Computed values

NdRhGe (Pnma)
functional: r²SCAN
unscreened Drude plasma frequency ħω_p: 2.61 eV
minimum unscreened plasma energy over polarizations: 2.38 eV
lowest bulk plasmon energy: 15.69 eV
solar absorptance of an opaque sample: 49 %
luminous transmittance T_lum for a 10 nm thin film: 26 %
hyperbolic bandwidth: 0.00 eV